Computed values

- a regular Hf-O bond near the interface of HfO2 on Si(001), 1.7 Å into the amorphous HfO2 from interface 1, the upper (001) face of Si against HfO2, total charge 0, reaction: Hf-O + NH3 → Hf-NH2 + H-O: r2SCAN (remark: one path at one site in one model; the bonds that change differ from those named; not checked against measurements) initial-state energy relative to the isolated neutral site and gas-phase NH3 0.98 eV, energy of the transition state with respect to the neutral site plus free NH3 2.48 eV, relative energy of the final state (zero: separated neutral site and NH3 gas molecule) 2.01 eV